Simulation summary

- Ti2N2O in Cmc2_1: SevenNet-0 (machine-learned potential) formation energy from the elements -1.86 eV/atom
- CuFeOTe in P3m1: GGA-PBE (remark: not the ground state) formation energy from the elements -0.26 eV/atom
- Nb3AlC2 in P63/mmc: r²SCAN formation energy from the elements -0.68 eV/atom
- La6Mn6Si17 in I-43m: GGA-PBE formation energy from the elements -0.06 eV/atom
- Ba2HgH6 in I4/mmm: LAK (remark: doubtful: it includes the strain energy of another functional's geometry) formation energy from the elements -0.30 eV/atom
- CrPt3Si4 in R3: GGA-PBEsol formation energy from the elements -0.47 eV/atom
- NaLaTi2O6 in P4/mmm: vdW-DF-C09 formation energy from the elements -3.37 eV/atom
- MgSc2Si2O8 in P-3c1: PW91 (remark: doubtful: it includes the strain energy of another functional's geometry) formation energy from the elements -3.01 eV/atom
- Cu2ScGaO4 in P-3m1: GGA-PBE formation energy from the elements -1.83 eV/atom
- TaWMo2P4 in P3m1: GGA-PBE (remark: doubtful: it includes the strain energy of another functional's geometry) formation energy from the elements 0.01 eV/atom
- SnWS3Se in P3m1: LDA (remark: doubtful: it includes the strain energy of another functional's geometry) formation energy from the elements -0.41 eV/atom
- B2 AgBr: r2SCAN+D3(BJ)+SOC formation energy from the elements -0.40 eV/atom; vs observed: AgBr (II): formation enthalpy = -23.78 kcal/mol (298 K)
- Ta5WN6 in P-31m: LDA (remark: doubtful: it includes the strain energy of another functional's geometry) formation energy from the elements -1.50 eV/atom
- CuFeNi6 in Cmmm: GGA-PBEsol formation energy from the elements -0.03 eV/atom
- KPb2O6I in Fm-3m: optB88-vdW (remark: doubtful: it includes the strain energy of another functional's geometry) formation energy from the elements -0.88 eV/atom
- YAlN2 in P4/mmm: SevenNet-0 (machine-learned potential) formation energy from the elements -1.09 eV/atom